Computed values

formula; space group; system; theory; vacuum work function [eV]
LaAu4; I4/mmm; (001)-oriented surface, 9.7 Å film; TM; 3.9
BaZn2Sb2; -; (100) film, about 13 Å thick (on the ordered crystal's own axes), with Cu for the outermost Zn; SOGGA; 3.7